First-principles data

* the aqueous cleavage of the Si-N bond of Si(OH)3-NHSiH3 (a cluster model of silicon nitride) by HF2⁻ with NH4⁺, 3 further explicit waters, etchant at 1 mol/L, its parts already together, associative path: ωB97M-V/C-PCM//B3LYP-D4 (remark: this method missed its lab check) Gibbs energy of the reactant complex relative to the separated reactants (25 °C) 7.8 kJ/mol, Gibbs energy of the first transition state relative to the separated reactants (Si-F forms, 25 °C) 46.5 kJ/mol, Gibbs energy of the first intermediate relative to the separated reactants (adduct, 25 °C) 26.9 kJ/mol, Gibbs energy of the second transition state relative to the separated reactants (H transfer, 25 °C) 52.3 kJ/mol, Gibbs energy of the second intermediate relative to the separated reactants (adduct, 25 °C) 3.2 kJ/mol, Gibbs energy of the product complex relative to the separated reactants (25 °C) -23.7 kJ/mol
* Ge–H bond scission by HF2⁻(aq) in the SiGe model cluster Ge(SiH3)2(OH)–H, 3 additional explicit water molecules, 1 M etchant, direct pathway without adduct formation: PBE0-D3(BJ)/SMD//B3LYP-D4 (remark: this method missed its lab check) Gibbs energy of the reactant complex relative to the separated reactants (25 °C) 19.9 kJ/mol, Gibbs energy of the transition state relative to the separated reactants (Ge-F forms, Ge-H breaks and H transfer, 25 °C) 108.1 kJ/mol, Gibbs energy of the product complex relative to the separated reactants (25 °C) 12.6 kJ/mol
* the aqueous cleavage of the Si-O bond of Si(CH3)(OH)2-OSiH3 (a cluster model of a low-k organosilicate) by water (helped by NH4⁺), 3 further explicit waters, etchant at 1 mol/L, associative path: ωB97M-V/SMD//B3LYP-D4 (remark: this method missed its lab check) Gibbs energy of the reactant complex relative to the separated reactants (25 °C) 20.3 kJ/mol, Gibbs energy of the first transition state relative to the separated reactants (Si-O forms and 2 H transfers, 25 °C) 113.6 kJ/mol, Gibbs energy of the intermediate relative to the separated reactants (adduct, 25 °C) 110.4 kJ/mol, Gibbs energy of the second transition state relative to the separated reactants (Si-O breaks and 2 H transfers, 25 °C) 111.2 kJ/mol, Gibbs energy of the product complex relative to the separated reactants (25 °C) 36.4 kJ/mol
* Si–Ge scission by OH⁻(aq) in SiGe underneath its native oxide (cluster model: Si(OSiH3)2(GeH3)-GeH3), 3 additional explicit H₂O, etchant at 1 mol L⁻¹, associative reaction path: LC-ωPBE-D3(BJ)/SMD//B3LYP-D4 (remark: this method missed its lab check) Gibbs energy of the reactant complex relative to the separated reactants (25 °C) 37.7 kJ/mol, Gibbs energy of the first transition state relative to the separated reactants (Si-O forms and H transfer, 25 °C) 42.3 kJ/mol, Gibbs energy of the first intermediate relative to the separated reactants (adduct, 25 °C) 8.5 kJ/mol, Gibbs energy of the second intermediate relative to the separated reactants (with the bond broken and a new group on the center, 25 °C) -16.0 kJ/mol, Gibbs energy of the third transition state relative to the separated reactants (H transfer, 25 °C) -13.3 kJ/mol, Gibbs energy of the product complex relative to the separated reactants (25 °C) -110.7 kJ/mol